HSE06 hybrid DFT predicts that trigonal AgNpTiO6 (space group P-31c, No. 163) has a calculated band gap of 1.9 eV.
HSE06 hybrid DFT predicts that trigonal HgGaSBr (space group P3m1, No. 156) has a calculated band gap of 1.3 eV.
HSE06 hybrid DFT gives rhombohedral Cu2CrTi3(PO4)6 (space group R3, No. 146) a calculated band gap of 0.0 eV.
HSE06 hybrid DFT predicts that Ca3FeCl8 (space group C222) has a calculated band gap of 4.0 eV.